GGA-PBE gives cubic Cs2TlFeF6 (space group Fm-3m) (+1.12% shear strain between [110] and [001]) a magnetic moment of 0.50 μB per atom. GGA-PBEsol predicts that orthorhombic Mn2RuPtAs2 (space group Pmn21) (on the lattice of Mn2RuPtP2) has a magnetic moment of 1.00 μB per atom. GGA-PBE gives FeNiO2 (space group C2/m) (+2% biaxial strain in the (100) plane, other dimensions held) a magnetic moment of 0.00 μB per atom. AM05 gives trigonal MnNbP2 (space group P-3m1) (at 3 GPa) a magnetic moment of 0.38 μB per atom.